Simulation summary

r²SCAN predicts that Ni12O13 (R-3) has a formation energy per atom of -1.12 eV per atom.
r²SCAN, for the best-conducting or the mean polarisation gives Ba5Bi6O18 (C2/m) a lowest plasmon energy for the electric field along the most conductive direction or averaged over directions of 1.75 eV.
Meep, on r²SCAN with the gap of HSE06 gives SrHg3Ti4O12 (Im-3) a metalens zone efficiency at 633 nm of 67 %.
r²SCAN gives NaLaPt2O6 (Pmn21) a cell volume per atom of 12.1 Å3/atom.